Simulation summary

optB88-vdW run on trigonal AlCo₂Si₂ [#164], Mo_Co center, 8.33% Mo doping finished: density of states within about 0.4 eV of the Fermi level = 0.402 states/eV per atom
HSE06 run on hexagonal Ir₆CrMn [#187] finished: density of states within about 0.4 eV of the Fermi level = 0.674 states/eV per atom, spin polarisation near the Fermi level = 39.05 %, largest spin moment on one atom = 4.016 μB
r²SCAN run on hexagonal Sn₃Sc₅ [#193] finished: density of states within about 0.4 eV of the Fermi level = 0.669 states/eV per atom
HSE06 run on tetragonal AlGaAu₂Ba [#119], Al_Ba⁰ center, 25-atom host supercell finished: density of states within about 0.4 eV of the Fermi level = 0.385 states/eV per atom
r²SCAN run on orthorhombic Al₆Fe [#63], Sn_Al center (site 1 of 3), site fraction 1/24 finished: density of states within about 0.4 eV of the Fermi level = 0.318 states/eV per atom
r2SCAN+SOC run on tetragonal RhIr₆V [#123], Ta_V center, site fraction 1/4 finished: density of states within about 0.4 eV of the Fermi level = 0.878 states/eV per atom
PBEsol run on tetragonal MgCa₅ [#123], V_Ca⁰ center (site 3 of 3), 24-atom host supercell finished: density of states within about 0.4 eV of the Fermi level = 1.154 states/eV per atom
mBEEF run on rhombohedral Zr₃Hf₂C₂N₃ [#160] (remark: doubtful) finished: density of states within about 0.4 eV of the Fermi level = 0.212 states/eV per atom
HSE06 run on rhombohedral Al₄RhYGe₂ [#166] finished: density of states within about 0.4 eV of the Fermi level = 0.204 states/eV per atom
HSEsol run on VCr7 [Cmmm] finished: density of states within about 0.4 eV of the Fermi level = 0.406 states/eV per atom
HSE06 run on φ-In₂Ag, Cd_Ag center, site fraction 1/8 finished: density of states within about 0.4 eV of the Fermi level = 0.346 states/eV per atom
PBEsol run on La2Ir4CuSi3 [P-4m2], neutral O interstitial, 30-atom cell finished: density of states within about 0.4 eV of the Fermi level = 0.456 states/eV per atom
SCAN run on tetragonal Zn₂RhY₃ [#123], Zn_Y⁰ center (14-fold site), 24-atom host supercell finished: density of states within about 0.4 eV of the Fermi level = 0.623 states/eV per atom
LDA run on monoclinic Cu₄Sc₃Si₄ [#12], Ge_Si center (3-fold site), site fraction 1/12 finished: density of states within about 0.4 eV of the Fermi level = 0.266 states/eV per atom
r2SCAN+SOC run on tetragonal GaZn₇La₂ [#115], V_Zn⁰ center (site 4 of 5), 30-atom host supercell finished: density of states within about 0.4 eV of the Fermi level = 0.578 states/eV per atom
r2SCAN+SOC run on orthorhombic Zn₃AuSr₄ [#25], V_Zn⁰ center (site 3 of 3), 32-atom host supercell finished: density of states within about 0.4 eV of the Fermi level = 0.751 states/eV per atom
PBEsol run on tetragonal ordered Ta₀.₅Nb₀.₅W₃ [#123], Mo_Ta center, site fraction 1/4 finished: density of states within about 0.4 eV of the Fermi level = 0.404 states/eV per atom
r²SCAN run on tetragonal rutile VO₂, P_O center, site fraction 1/16 finished: density of states within about 0.4 eV of the Fermi level = 0.290 states/eV per atom, spin polarisation near the Fermi level = 94.30 %, net spin moment of the cell = 7 μB, largest spin moment on one atom = 1.102 μB
PBEsol+SOC run on tetragonal Co₂BaGe₂ [#139] finished: density of states within about 0.4 eV of the Fermi level = 0.562 states/eV per atom
r2SCAN+rVV10 run on cubic Pt₇Cr [#225] finished: density of states within about 0.4 eV of the Fermi level = 1.215 states/eV per atom, spin polarisation near the Fermi level = 24.07 %, largest spin moment on one atom = 3.418 μB
HSE06 run on orthorhombic AgPt₃Sr₂Ge₄ [#21], Al_Ge center (site 3 of 3), site fraction 1/12 finished: density of states within about 0.4 eV of the Fermi level = 0.363 states/eV per atom
r2SCAN+rVV10 run on CaV2O4 [Cmcm], Cd substituting for V, 1 in 12 finished: density of states within about 0.4 eV of the Fermi level = 0.326 states/eV per atom, spin polarisation near the Fermi level = 99.91 %, net spin moment of the cell = 21 μB, largest spin moment on one atom = 1.633 μB
PBEsol run on Y2PtNiC [P4/mmm], neutral Ni vacancy, 30-atom cell finished: density of states within about 0.4 eV of the Fermi level = 0.545 states/eV per atom
LDA (VWN) run on Co [Fm-3m], W substituting for Co, 1 in 27 finished: density of states within about 0.4 eV of the Fermi level = 1.291 states/eV per atom, spin polarisation near the Fermi level = -52.30 %, largest spin moment on one atom = 1.662 μB
r2SCAN+rVV10 run on trigonal Ga₁₂Pd₁₁NiHf₁₂ [#143] finished: density of states within about 0.4 eV of the Fermi level = 0.364 states/eV per atom
r2SCAN-L run on cubic Sn₂Sc₆N [#225], Snᵢ⁰ center, 36-atom host supercell finished: density of states within about 0.4 eV of the Fermi level = 1.020 states/eV per atom
v2-sregTM run on tetragonal Rh₂CeSi₂ [#139], Ir_Rh center, site fraction 1/10 finished: density of states within about 0.4 eV of the Fermi level = 1.031 states/eV per atom, spin polarisation near the Fermi level = 41.03 %, net spin moment of the cell = 3.246 μB, largest spin moment on one atom = 0.601 μB
PBEsol run on orthorhombic AlTi₄N₂O [#38] finished: density of states within about 0.4 eV of the Fermi level = 0.448 states/eV per atom
LDA run on La2SbTe3 [P4/nmm], P substituting for Te (site 1 of 3), 16.7% P finished: density of states within about 0.4 eV of the Fermi level = 0.238 states/eV per atom
PBEsol run on rhombohedral PtY₈P₃Te₄ [#166] finished: density of states within about 0.4 eV of the Fermi level = 0.496 states/eV per atom
HSE06 run on Y2Pt4Ge3Si [P-4m2] finished: density of states within about 0.4 eV of the Fermi level = 0.383 states/eV per atom
WC run on monoclinic Ga₃Ni₂Ca₃ [#11] finished: density of states within about 0.4 eV of the Fermi level = 0.637 states/eV per atom